DFT results

Formula	Space group	Case	Method	Result
HfSn2S5Se	-	sheet	DFT-PBEsol	a 3.650 Å; b-axis length 19.05 Å; thickness excluding van der Waals radii 3.094 Å
AlGaP2Se8	C2	Cl substituting for Se (site 3 of 4), 6.25% Cl	DFT-PBEsol	a 9.039 Å; b-axis length 8.352 Å; unit-cell parameter c 8.040 Å; mean distance between the dopant and its 2 nearest neighbours 2.549 Å; volumetric strain based on volume per atom 1.712 %
W7Mo	C2/m	-	DFT (r2SCAN)	a 5.482 Å; b-axis length 8.956 Å; unit-cell parameter c 5.486 Å
hexagonal Nb3CN2	#187	-	DFT-PBEsol	a 2.964 Å; unit-cell parameter c 8.538 Å
trigonal In2PSb	#156	indium-site cadmium (Cd_{In}) (next to 3 P and 1 Sb), 1 in every 18 substituted	DFT-PBEsol	a 4.341 Å; unit-cell parameter c 7.265 Å; mean distance between the dopant and its 4 nearest neighbours 2.657 Å; volumetric strain based on volume per atom -0.598 %
tetragonal AlTi4Si3	#139	silicon-site gallium (Ga_{Si}) (next to 2 Al, 2 Si and 8 Ti), 1 in every 12 substituted	DFT-PBEsol	a 5.455 Å; unit-cell parameter c 7.743 Å; mean distance between the dopant and its 12 nearest neighbours 2.752 Å; volumetric strain based on volume per atom 0.473 %
monoclinic Ga3AsP2	#4	gallium-site tin (Sn_{Ga}) (site 2 of 3), 1 in every 12 substituted	DFT-PBEsol	a 3.976 Å; b-axis length 6.403 Å; unit-cell parameter c 10.31 Å; mean distance between the dopant and its 4 nearest neighbours 2.558 Å; volumetric strain based on volume per atom 2.747 %
shandite-type Pb2Ni3Se2	-	lead-site gallium (Ga_{Pb}) (8-fold site), 12.5% Ga substitution	DFT-PBEsol	a 5.488 Å; unit-cell parameter c 14.38 Å; mean distance between the dopant and its 8 nearest neighbours 2.721 Å; volumetric strain based on volume per atom -1.969 %